First-principles data

r2SCAN gives a neutral tellurium-site vacancy (next to 3 Nb) in NbWTe4 (space group P-6m2, #187) (relative to the pure elements, supercell of 24 atoms) (remark: doubtful: it includes the strain energy of another functional's geometry) a defect formation enthalpy ΔH_f of 1.73 eV.